First-principles data

Formula  Symmetry  Case  Theory  Remark  Result
monoclinic hafnium dioxide  P2_1/c  Mo_i, net spin 0 μB at charge 0 and 1 μB at charge -1, in a metastable form at charge 0  HISS  a lower electronic state was found; such values missed their lab check  E_abs for electron photoemission to the conduction band from q = -1 (vertical) 2.09 eV
gaseous MnI  -  name: manganese monoiodide  r2SCAN-D4//ωB97X-D3(BJ)  not checked against measurements  vertical IE 7.70 eV; IP_ad 7.61 eV; adiabatic EA 1.24 eV
amorphous Al2O3 with 7.2 OH per 100 Å² of surface  -  reaction acetone → C3H5O* + H* (as an enolate), 1.11 nm² cell  ωB97M-V//r2SCAN+rVV10  r2SCAN+rVV10 missed its lab check on barriers; a lower path may exist; includes a surface proton's move; one patch of a glass that a learned potential made; other bonds change too; the slab has a lower form  barrier height measured from the adsorbed state 1.27 eV
a single Ta adatom at an A step (with a square microfacet) of Ru(0001)  -  -  transition-state theory on PBEsol  the same calculation in r2SCAN+rVV10 missed its lab check on barriers; the prefactor is assumed, and may be tenfold off  frequency per pathway of exchange descent at the step edge at 25 °C 2.7e+06 s⁻¹; frequency per pathway of exchange descent at the step edge at 100 °C 4.2e+07 s⁻¹; frequency per pathway of exchange descent at the step edge at 250 °C 9.3e+08 s⁻¹; frequency per pathway of exchange descent at the step edge at 400 °C 5.2e+09 s⁻¹
zinc-blende ZnSe  F-43m  Sb_Se, in the growth that favours it most, with chemical potentials relative to the elements of -0.15 eV for Sb and -1.7 eV for Se  r2SCAN with HSE06 band edges  the defect may not keep this charge in a larger cell; not checked against measurements  E_f(q = +2, EF = E_VBM) 1.11 eV
SiO2(101) surface (α-cristobalite) bearing 4.9 OH/nm² as single silanols  -  reaction O-Ru(C5H5)* + HCOOH → O-Ru(O2CH)* + CpH (co-reactant's ligand exchange; following O-H* + RuCp2 → O-Ru(C5H5)* + CpH; the grafted Ru is bonded to one O and one OH of the surface), 1.63 nm² cell  HSE06-D3(BJ)//r2SCAN+rVV10  not checked against measurements; other bonds change too  net reaction energy including product desorption, from separated reactants to separated products 1.64 eV
clean Cu(111)  -  reaction [C2H3O2]* + Hf(NMe2)4 → NMe2* + [C2H3O2]Hf(NMe2)3* (Hf(NMe2)4 = tetrakis(dimethylamido)hafnium) at a full inhibitor layer of acetic acid (bound by AcOH → C2H3O2* + ½ H2; 6.7 per nm²), less one molecule per cell,, 1.48 nm² cell, gas at 10 Pa  transition-state theory on rev-vdW-DF2//r2SCAN+rVV10  not checked against measurements; from a constrained structure, not a true saddle; the product can fall back, so it assumes a further step that takes 1 s; the top may be a constrained point on the way into the layer; with estimated vibrations  log10 of the net rate per site in s⁻¹ at 150 °C, for this reaction in the absence of competing ones -13.3; log10 of the net rate per site in s⁻¹ at 250 °C, for this reaction in the absence of competing ones -14.3; log10 of the net rate per site in s⁻¹ at 350 °C, for this reaction in the absence of competing ones -15.0
NH2/NH-terminated amorphous Si3N4 (4.3 NH2/nm², 4.3 NH/nm²)  -  reaction N-H* + SiH3(NSi2H6) → N-SiH3* + disilazane, 1.16 nm² cell, gas at 10 Pa  transition-state theory on rev-vdW-DF2//r2SCAN+rVV10  this method missed its lab check on sticking probabilities; its edge-sharing tetrahedra may be unusually reactive; one patch of a glass that a learned potential made; the slab has a lower form; with estimated vibrations  log10 k_fwd (k_fwd in s⁻¹, adsorbed reactant) at 250 °C 3.2
the reaction IrI* → Ir* + I* on Al/Ir-terminated IrAl(110)  -  -  r2SCAN+rVV10//rev-vdW-DF2  this method puts whole depositions too far uphill  ΔE of reaction with adsorbates at infinite separation 0.14 eV
an isolated pair of neutral Cu and Pd atoms  -  lowest electronic state found  scalar-relativistic r2SCAN  -  highest occupied molecular orbital energy at a separation of 2.2 Å -5.13 eV
gas-phase Nb(CH3O)5 + Al(CH3)3 ligand-exchange product complex before dissociation into Nb(CH3O)4(CH3) and Al(CH3O)(CH3)2  -  singlet  r2SCAN-D4//ωB97X-D3(BJ)  not checked against measurements  enthalpy relative to the separated reactants at 298 K -177.9 kJ/mol
cubic scandium(III) oxide  Ia-3  Y_Sc, on the 24d site with 6 O neighbours at a mean 2.12 Å  r2SCAN meta-GGA  -  net atomic charge of Y from Bader analysis, defect charge state 0 2.19 e
monoclinic HfO2 (P21/c) alloyed with Ti at 9.38% of the metal sites  -  stress-free, one quasi-random Hf29Ti3O64 cell  HSE06 hybrid DFT  -  average clamped static dielectric constant 18.9; ε_min^S (static, smallest principal value) 15.2; intermediate principal clamped static permittivity ε^S 19.3; largest principal static εr at constant strain 22.0
Al(CH3CH(CH2)CH3)Cl2 adsorbed on Al/Sc-terminated Al3Sc(111)  -  -  RPBE//rev-vdW-DF2  the same calculation in rev-vdW-DF2 missed its lab check  surface binding energy of the adsorbate, Eb (negative if bound) -0.61 eV; ΔEf [Al(s), CH4(g), HCl(g), H2(g) reference] 0.44 eV
clean W(110)  -  C atom (in CO; bonded to O, and to 4 W of the surface) of reacted CO2 (split into CO (on W) and O (on W)), coverage 0.88 per nm²  r2SCAN ΔSCF on r2SCAN+rVV10 geometries  not checked against measurements; other products may be lower  C 1s CLS relative to C coordinated to 2 O in an isolated CO2 molecule, with the pre-adsorption surface work function added -8.01 eV; initial-state C 1s binding energy shift (vs. C bound to 2 O in gaseous CO2, work function of the adsorbate-free surface added) -2.01 eV; C 1s binding-energy shift due to final-state effects, relative to carbon bonded to 2 oxygen atoms in gaseous CO2, after adding the work function of the surface without adsorbates -6.00 eV
reaction Hf(CH3NCH2)(N(CH3)2)* → Hf(N(CH3)2)* + CH3NCH2* on Hf/N-terminated HfN(100)  -  -  r2SCAN+rVV10//rev-vdW-DF2  the same calculation in rev-vdW-DF2 missed its lab check; the program warned about an electronic state; the saddle has no imaginary mode on a rigid slab  forward activation barrier from the adsorbed reactant 1.81 eV